First-principles data

reaction acac* → CH3C(O)CHC(CH2)O* + H* on Si-terminated MnP-type RhSi(011) (axes b < a < c), acac: acetylacetonate by r²SCAN+rVV10//rev-vdW-DF2 (remark: not checked against measurements) => reaction energy E_rxn, non-interacting separate adsorbates -0.25 eV
single nickel atom substituted into the tungsten lattice 3.1 Å beneath the (100) face by BEEF-vdW on rescaled rev-vdW-DF2 geometries (remark: the same calculation in rev-vdW-DF2 missed its lab check on pure metals) => substitutional formation energy referenced to ferromagnetic solid Ni and to solid W 1.26 eV, seg. energy (ref. like site at depth 4.6 Å, negative favors this site) 0.09 eV
OOH* → O₂* + H* on Cu(111) by rev-vdW-DF2 (remark: this method missed its lab check) => activation energy from the adsorbed reactant 1.25 eV
gaseous Fe(CO)3(CNMe), name: tricarbonyl(methyl isocyanide)iron by ωB97M-V//ωB97X-D3(BJ) (remark: a ground state's spin is unsure) => electronic energy of the singlet state with respect to the triplet state 0.44 eV
AlMe2Cl adsorbed on bare GaSb(110), coverage 0.63 per nm², intact by ωB97M-V//r²SCAN+rVV10 (remark: the same calculation in r2SCAN+rVV10 missed its lab check; counts from the monomer, though the vapour can be largely dimers) => E_ad (negative values indicate attraction to the surface) -1.44 eV
reaction AlCl₂(SH)⁺(g) → AlCl₂⁺(g) + SH(g) by ωB97M-V//ωB97X-D3(BJ) (remark: not checked against measurements) => ΔE_diss(0 K) 1.69 eV
zinc-blende GeSi, C_Si–V_Si, an ordered alloy, charge -1, spin 1/2, about Cs symmetry, nucleus: Si with 4 Ge at 2.39 to 2.50 Å, 4.29 Å from the atom with the most spin, mean of 2 alike by r²SCAN on HSE06 geometries (remark: the ground state is unsure; may be spin-contaminated; rough, as it's sensitive to the k-mesh; the isotropic part lacks core polarization) => ²⁹Si isotropic hyperfine coupling constant 5.66 MHz, axial component b of the ²⁹Si hyperfine tensor (A∥ = a + 2b) 1.43 MHz
bare non-crystalline InGaZnO₄, In atom (in C4H10In; bonded to 2 C, and to 2 O of the surface) of reacted InEt3 (split into C4H10In (on O) and C2H5 (on In)), coverage 0.86 × 10¹⁴ cm⁻² by HSE06 ΔSCF on r²SCAN+rVV10 geometries (remark: its lab check passed, but had no case like this; one small patch, and a learned potential made the glass; its calibration, in a metal, may not carry over; other products may be lower) => In 3d5/2 core ionization energy (relative to the vacuum level of the surface with no adsorbate, calibrated using one experimental peak) 450.24 eV